Calculated properties

surface reaction Ir(CH2CHCH2)(ads) + O(ads) → Ir(ads) + CH2CH(CH2)O(ads) on Ir(211) by harmonic transition-state theory on optB88-vdW//rev-vdW-DF2 (remark: the same calculation in rev-vdW-DF2 missed its lab check on barriers; the saddle is only one stage's, and another may be higher; DFT didn't follow the whole path) → log10(k_f/s⁻¹) at 200 °C, per site at unit coverages -13.0, log10(k_f/s⁻¹) at 300 °C, per site at unit coverages -8.5, log10(k_f/s⁻¹) at 400 °C, per site at unit coverages -5.4, log10 of the backward rate constant in site⁻¹ s⁻¹ at 300 °C and unit coverages 3.5
zincblende InP, point defect Bi_{P} by HSE (remark: a charge may not be stable) → highest stable charge state 1 e, lowest stable charge state 0.00 e
monoclinic HfO2, point defect As_{i}, best-case growth conditions for incorporation, μ_As = 0 eV with the elemental standard state as zero by r2SCAN with HSE06 band edges (remark: a lower state may be missing; an unsure finite-size correction; not checked against measurements) → energy of formation for net charge +5 with the electron chemical potential at the VBM -5.47 eV, energy of formation for net charge +4 with the electron chemical potential at the VBM -3.83 eV, energy of formation for net charge +3 with the electron chemical potential at the VBM -3.46 eV, ΔH_f (E_F = E_VBM + E_g/2) 5.07 eV
low-density amorphous structure of InGaZnO4 at 5.24 grams per cubic centimetre, O atom (neighbours Ga at 1.81 Å (which has 3 O), Ga at 1.83 Å (4 O), Zn at 2.24 Å (5 O); 3.34 Å from the defect) at an O vacancy holding one H (charge 0; as H on metal; the missing O was bonded to 1 In and 2 Zn; nearest metals Zn at 1.9 Å, In at 2.4 Å, Zn at 2.9 Å, Ga at 3.1 Å and Ga at 3.4 Å) by r²SCAN (remark: a learned potential made the glass; the structure isn't a minimum in HSE06; this form is never the stable one in HSE06) → atomic s spin population ρ_s in the PAW sphere 0.004 electrons, p-electron spin moment of the atom within its PAW sphere 0.090 electrons